Simulation summary

DFT (r2SCAN) run on Hf3 Ni7 Si4 (C2/m, monoclinic) finished: density = 9.64 g/cm³, energy above competing phases = 53 meV/atom, cohesive energy = 5.77 eV/atom, states at Fermi level = 0.62 per eV per atom
DFT (r2SCAN) run on Al1 Fe4 Tc1 (P-1, triclinic) finished: volume = 12.5 Å³ per atom
DFT (r2SCAN) run on Cu1 Pd1 Sr1(211) (Imma, orthorhombic) finished: surface energy = 0.75 J/m²
HSEsol run on Ba15 O48 Sn1 Ti12 Zr4 (Cm, monoclinic) finished: energy of formation = -3.33 eV per atom
DD-r2SCANH with spin-orbit coupling run on AgCuZnGeTe4 (I-4) finished: calculated band gap = 0.64 eV
RPBE run on Al2 Ca2 Zn15 (R-3m, rhombohedral) (remark: relaxed again to a volume 9% larger than its try's) finished: adsorption energy of N by RPBE = 0.04 eV
DD-r2SCANH with spin-orbit coupling run on Ca1 O8 V2 Zr1 (I-4m2, tetragonal) finished: calculated band gap = 4.84 eV
DFT (r2SCAN) run on Ge1 N2 Y3 (P63/mmc, hexagonal) finished: net moment = 0.00 μB per atom
DFT (r2SCAN) run on Cr1 F7 Na2 Ni1(001) (Imma, orthorhombic) finished: surface energy = 0.80 J/m²
DFT (r2SCAN) run on Er3 S4 (Cmmm, orthorhombic) finished: density = 6.49 g/cm³, energy above competing phases = 9 meV/atom, states at Fermi level = 0.21 per eV per atom
DFT (r2SCAN) run on Sc4NiCd3 (P4/mmm) finished: density = 5.92 g/cm³, energy above competing phases = 19 meV/atom, cohesive energy = 3.34 eV/atom, states at Fermi level = 0.79 per eV per atom
DFT (r2SCAN) run on As32 Be16 Re1 Sn15 (P-4, tetragonal) finished: shear modulus = 46 GPa, Young's modulus = 112 GPa
r2SCAN+rVV10 run on K1 N2 P1(100) (I-42d, tetragonal) finished: surface energy = 1.50 J/m²
hybrid DFT (HSE06) run on CaBiMgTaO6 (Pc) finished: net moment = 0.00 μB per atom
r2SCAN+U run on CaZnGeO4 (Pnma) finished: net moment = 0.00 μB per atom
DFT (r2SCAN) run on La15Ni20P20O10F (I4), no spin finished: energy of formation = -1.73 eV per atom
DFT (r2SCAN) run on O4 Rb4 Th1(20-3) (C2/m, monoclinic) finished: surface energy = 0.18 J/m²
r2SCAN+rVV10 run on Ca4CoO6 (R-3c) finished: volume = 11.9 Å³ per atom
r2SCAN+rVV10 run on Be2 Cu1 Ga1 Se4 (I-42m, tetragonal) finished: energy of the cheapest swap of two unlike atoms = 0.20 eV
RPBE run on Pd13B2 (P-1) (remark: −0.22 eV on another face) finished: adsorption energy of H less that of OH by RPBE = -0.01 eV
DFT (r2SCAN) run on Mo13 O33 (C2, monoclinic) finished: volume = 13.1 Å³ per atom
r2SCAN+rVV10 run on I2 Li4 O1 (I4/mmm, tetragonal) finished: energy of formation = -1.62 eV per atom
hybrid DFT (HSE06) run on potassium metastannate (Pnma, orthorhombic) finished: calculated band gap = 3.95 eV
r2SCAN+U run on Mg1 O8 V4 (P-1, triclinic) finished: density = 4.10 g/cm³, energy above competing phases = 101 meV/atom
DFT (r2SCAN) run on Ir1 O6 Y2 (P21/c, monoclinic) finished: calculated least direct gap = 0.68 eV
DFT (r2SCAN) run on Pt3 Zr7(10-10) (P63mc, hexagonal) finished: work function = 3.52 eV
DFT (r2SCAN) run on lanthanum orthoantimonate (Cmc21, orthorhombic), spin-unpolarized finished: density = 6.59 g/cm³, cohesive energy = 5.54 eV/atom
DFT (r2SCAN) run on C16 Mo1 Ta8 Tm7 (P-1, triclinic) finished: bulk modulus = 242 GPa
r2SCAN+rVV10 run on InSbSe (Pnma) finished: shear modulus = 18 GPa, Young's modulus = 45 GPa
r2SCANh run on Ca7 Hg1 In16 O32 (P-43m, cubic), spin-unpolarized finished: volume = 14.2 Å³ per atom
r2SCAN+rVV10 run on Ta5Mo (P4/mmm), (110) surface finished: work function = 4.89 eV
DFT-PBEsol run on Bi2 Sr1 Zn1(107) (I4/mmm, tetragonal) finished: work function = 3.51 eV